NbRh (Pmma, no. 51) was studied in PBEsol (remark: not checked against measurements; the lattice has imaginary phonons at 295 K in one or more functionals), where its ballistic conductance per unit area across the (001) plane equals 0.934 ×10¹⁵ S/m², its ballistic conductance per unit area across the (100) plane equals 0.736 ×10¹⁵ S/m², its ballistic conductance per unit area across the (010) plane equals 1.00 ×10¹⁵ S/m², its ballistic conductance per unit area across the (110) plane equals 1.01 ×10¹⁵ S/m², its ballistic conductance per unit area across the (101) plane equals 0.927 ×10¹⁵ S/m² and its ballistic conductance per unit area across the (011) plane equals 1.07 ×10¹⁵ S/m².
Within r2SCAN, a Ga atom (bonded to 4 O at 1.83 to 1.88 Å) in amorphous InGaZnO4 (cooled at 270 K/ps) (defect-free, quenched sample 4) (remark: such values missed their lab check; a learned potential made the glass) is found to have a ⁷¹Ga quadrupolar coupling constant C_Q of -17.7 MHz and an asymmetry parameter of the nuclear quadrupole interaction of 0.19.
The etch step (*N)ZrF3 + HF(g) → *NH + ZrF4(g) (HF breaking the last Zr-N back bond; once the site has reacted with 2 HF; Zr in place of the reacting Si atom; the site also has a dative bond to *NH2) on β-phase Si3N4 (0001) surface functionalized with NH2 at 6.0 groups/nm² and NH at 6.0 groups/nm² (1.50 nm² cell) was studied in HSE06-D3(BJ)//r²SCAN+rVV10 (remark: r2SCAN+rVV10 missed its lab check on barriers), where its barrier height relative to the separated reactants equals 0.38 eV, its activation energy of the reverse reaction starting from the adsorbed products equals 1.79 eV and its overall reaction barrier, taken as the greatest climb from any state to a later one on the energy profile including desorption equals 1.92 eV.
Within PBEsol ΔSCF on r²SCAN+rVV10 geometries, an Al atom (bonded to 3 C, and to O of the surface) of intact adsorbed AlMe3 on α-cristobalite SiO2(101) with 4.9 single silanols per nm² (coverage 0.61 per nm²) (remark: its lab check passed, but had no case like this; its calibration, in a metal, may not carry over) is found to have an Al 2p3/2 core-level binding energy (CLBE, from the surface's pre-adsorption vacuum level, aligned to one measured peak) of 77.95 eV.